First-principles data

Crystal  Case  Functional  Result
an intermediate of the gas-phase ligand exchange TiHF3 + AlH3 → TiH2F2 + AlH2F  singlet, with both the old and the new bonds  ωB97X-D3(BJ)  Al-F internuclear distance for the bond formed in going from reactants to products 1.80 Å; Mayer bond order of the new Al–F bond made by the reaction 0.61
the product complex of the gas-phase ligand exchange AlF3 + BBr3 → AlBrF2 + BBr2F  singlet  ωB97X-D3(BJ)  aluminum–fluorine distance for the bond that the reaction cleaves 3.58 Å; Mayer bond order (MBO) of the Al–F bond cleaved during the reaction 0.00; boron–bromine distance for the bond that the reaction cleaves 4.32 Å; Mayer bond order (MBO) of the B–Br bond cleaved during the reaction 0.00; Al-Br internuclear distance for the bond formed in going from reactants to products 2.22 Å; Mayer bond order of the new Al–Br bond made by the reaction 1.25
the gas-phase insertion AlF3 + SiHCl → Al(SiHClF)F2  -  ωB97X-D3(BJ)  r(Al–F) of the reacting bond in the first reactant 1.64 Å; Mayer bond order (MBO) of the reactive Al–F bond in the first reactant 1.15; Hirshfeld partial charge on the Al atom of the first reactant 0.86 e